1. low-density a-InGaZnO$_4$ (ρ = 5.53 g/cm³), O atom (bonded to 2 In and 1 Ga; 3.12 Å from the defect) at an O vacancy (charge +2; the missing O was bonded to 1 In, 1 Ga and 1 Zn; nearest metals Ga at 2.0 Å, Zn at 2.1 Å, In at 2.3 Å, Ga at 2.6 Å and Ga at 3.3 Å): r²SCAN (remark: not checked against measurements; a learned potential made the glass; includes a lasting rearrangement of the glass; without the cell's charged background, about 0.2 eV higher per unit of positive charge; with the core hole its sign may differ) initial-state oxygen 1s core-electron binding energy minus its mean value in the film without defects 0.25 eV, initial-state contribution to the O 1s binding energy shift, referenced to the same atom with no defect present 0.06 eV
2. copper in #225, substitutional-interstitial Zr-C pair (Zr on the Cu site), supercell with 108 lattice sites: r²SCAN (remark: not checked against measurements) binding energy of the lowest-energy configuration found (positive = attractive) 0.506 eV
3. gas-phase dissociative ionization e⁻ + BH2(OtBu) → BH(OtBu)⁺ + H + 2 e⁻: CCSD(T)//ωB97X-D3(BJ) (remark: not checked against measurements) thermodynamic threshold (T = 0 K) 10.17 eV
4. gas-phase dissociation Ga(NEt2)3 → Ga(NEt2)2 + NEt2: r2SCAN-D4//ωB97X-D3(BJ) (remark: not checked against measurements) ΔE$_{diss}$(0 K) 2.81 eV
5. the gas-phase dissociative electron attachment e⁻ + GeCl2(NMe3) → GeCl2⁻ + NMe3: PBE0-D3(BJ)//ωB97X-D3(BJ) (remark: not checked against measurements) thermodynamic threshold (T = 0 K) -0.32 eV
6. NiAl in Pm-3m, (320) surface, unreconstructed, vicinal to (110), second lowest-energy edge termination in PBEsol at midway chemical potentials, whose least coordinated atom is Ni with 8 neighbours, with 0.5 fewer Al atoms per period than the crystal and its terraces would have: GGA-PBEsol (remark: not checked against measurements) surface energy σ (chemical potentials midway between the pure elements' limits) 2.28 J m⁻²
7. amorphous In-Ga-Zn oxide (In:Ga:Zn = 3:1:1), O atom (bonded to 2 In and 2 Zn; 2.86 Å from the defect) at an O vacancy holding one H (charge +1; as H on metal; the missing O was bonded to 3 In; nearest metals In at 2.0 Å, In at 2.1 Å, In at 2.2 Å, In at 3.2 Å and Ga at 3.6 Å): LAK on r2SCAN geometries (remark: such values missed their lab check; a learned potential made the glass) oxygen-17 quadrupolar coupling C_Q -3.31 MHz
8. gas-phase dipolar dissociation HfCl$_3$(NSi$_2$H$_6$) + e⁻ → HfCl$_3$⁻ + NSi$_2$H$_6$⁺ (rearranged) + e⁻: B2GP-PLYP-D3(BJ)//ωB97X-D3(BJ) (remark: not checked against measurements) thermodynamic threshold (T = 0 K) 9.60 eV